| compound | system | method | remark | ¹⁷O quadrupolar coupling constant C_Q [MHz] | quadrupole asymmetry parameter η |
|---|---|---|---|---|---|
| amorphous In-Ga-Zn oxide (In:Ga:Zn = 4:1:1) | O atom (neighbours Ga at 1.86 Å (which has 4 O), Zn at 2.02 Å (4 O), In at 2.24 Å (5 O), In at 2.43 Å (6 O); 2.14 Å from the defect) at an O vacancy (charge +2; the missing O was bonded to 2 In and 1 Ga; nearest metals In at 2.0 Å, Ga at 2.1 Å, In at 2.7 Å, Zn at 3.1 Å and Ga at 3.1 Å) | HSE06 on r2SCAN geometries | such values missed their lab check; a learned potential made the glass | -2.44 | 0.83 |